At the DFT-PBE level, ZnS (P63/mmc) shows an energy relative to the P63mc (form 1) structure of 337.6 meV/atom.
According to SevenNet-0 (machine-learned potential), 6H-silicon carbide (starting from P63mc structure 2) has an energy relative to the P63mc (form 1) structure of 0.56 meV/atom.